Calculated properties

Within r²SCAN, hexagonal delafossite ScCuO₂ is found to have a Cu RMS displacement per axis at 0 K of 0.052 Å, a Sc RMS displacement per axis at 0 K of 0.043 Å and an O RMS displacement per axis at 0 K of 0.053 Å.
Within r2SCAN+rVV10, AgBiP2Se6 in R-3 is found to have an average self-force constant of Ag of 22 N/m, an average self-force constant of Bi of 90 N/m, an average self-force constant of P of 276 N/m and an average self-force constant of Se of 112 N/m.
Mo₄InS₈ in No. 216 was studied in r²SCAN, where its mean atomic volume equals 19 A^3/atom.
Nb₃Sr₂RbO₁₀ in No. 123 was studied in r²SCAN, where its frequency of the strongest IR mode equals 180 cm^-1, its IIR of the strongest band equals 7155 km/mol, its total infrared intensity equals 23690 km/mol and its highest polar LO phonon frequency equals 939 cm^-1.